DFT results

According to r2SCAN, YbCoGa5 in P4/mmm has a DOS at the Fermi level (SOC included) of 0.50 per eV per atom.
According to r2SCAN, CrPt5 in P-62m has a DOS at the Fermi level (SOC included) of 1.11 per eV per atom and a cohesive energy with SOC of 5.01 eV atom⁻¹.
At the r2SCAN level, Y5Fe2Au in I4/mcm shows a DOS at the Fermi level (SOC included) of 0.78 per eV per atom.
According to r2SCAN, Pt2ZrAl in P63/mmc has a DOS at the Fermi level (SOC included) of 0.53 per eV per atom and a cohesive energy with SOC of 6.09 eV atom⁻¹.
According to r2SCAN, Sr2Pd4Ga3Sb in P-4m2 has a DOS at the Fermi level (SOC included) of 0.37 per eV per atom.
At the r2SCAN level, Cu6AuGe in P-6m2 shows a DOS at the Fermi level (SOC included) of 0.30 per eV per atom.
At the r2SCAN level, W2IrPt in Pmm2 shows a DOS at the Fermi level (SOC included) of 0.45 per eV per atom and a cohesive energy with SOC of 6.96 eV atom⁻¹.
According to r2SCAN, Ba2MgIr4Si4 in Cmcm has a DOS at the Fermi level (SOC included) of 0.46 per eV per atom.
According to r2SCAN, CaPtZn2Ge in Imm2 has a DOS at the Fermi level (SOC included) of 0.43 per eV per atom.
According to r2SCAN, Ca2Pt6ZnB in R-3m has a DOS at the Fermi level (SOC included) of 0.35 per eV per atom and a cohesive energy with SOC of 4.99 eV atom⁻¹.
At the r2SCAN level, Hf2Fe3Ir in R-3m shows a DOS at the Fermi level (SOC included) of 0.57 per eV per atom and a cohesive energy with SOC of 5.86 eV atom⁻¹.
According to r2SCAN, La2Ir2Zn3 in C2/m has a DOS at the Fermi level (SOC included) of 0.48 per eV per atom and a cohesive energy with SOC of 4.15 eV atom⁻¹.
At the r2SCAN level, MnPdPt2 in I4/mmm shows a DOS at the Fermi level (SOC included) of 1.05 per eV per atom.
According to r2SCAN, LaScPt2Zn2 in P-3m1 has a DOS at the Fermi level (SOC included) of 0.83 per eV per atom and a cohesive energy with SOC of 4.46 eV atom⁻¹.
According to r2SCAN, YPt4Ge12 in Im-3 has a DOS at the Fermi level (SOC included) of 0.49 per eV per atom.
At the r2SCAN level, La8CoRhAu2 in P2/m shows a DOS at the Fermi level (SOC included) of 1.06 per eV per atom.